First-principles data

Task: estimate the B3LYP result for CaTi2O4-type MgCr2O4.
Answer: formation energy per atom -2.58 eV per atom
Experimentally, MgCr2O4 (picrochromite, Fd-3m) has a formation enthalpy of -1783.6 kJ/mol, or -2.6408 eV/atom (298.15 K).